DFT results

## Br8 In1 La1 Sn2 (space group P2/m)
hybrid DFT (HSE06) results
calculated band gap: 2.43 eV

## Bi1 Sb1 (space group R3m)
r²SCAN+rVV10 results
electrons per atom (filled shells, Sb 5p): 3.3
band centre from the Fermi level (filled shells, Sb 5p): -2.72 eV

## Au4 In4 Mg3 (space group Immm)
DFT (r2SCAN) results
interband ε2 (3 eV): 7.6
interband ε2 (5 eV): 2.6

## H3 K3 Pd1 (space group P42/mnm)
DFT (r2SCAN) results
electron mass (in the ab plane): 1.5 m_e
electron mass (along c): 0.34 m_e

## S12 Sn5 Ti3 (space group Pm)
r²SCAN+rVV10 shifted to the HSE06 gap results
calculated onset above band gap: 0.20 eV
onset of direct absorption at 10 per μm: 1.87 eV
direct absorption at 589 nm: 35 per μm
efficiency of an ideal solar cell 0.5 μm thick by direct absorption: 24.8 %

## Ge1 Se4 Sn3 (space group Pmn21)
r²SCAN with spin–orbit coupling results
r2SCAN gap with the coupling: 0.23 eV

## Ba7H12I2 (space group P-6)
r²SCAN shifted to the HSE06 gap results
refractive index at 589 nm (across c): 2.07
refractive index at 589 nm (along c): 2.05

## Ba2 Fe1 O5 Y1 (space group Cmc21)
r²SCAN+U results
electron mass (along c): 12 m_e
electron mass (along a): 34 m_e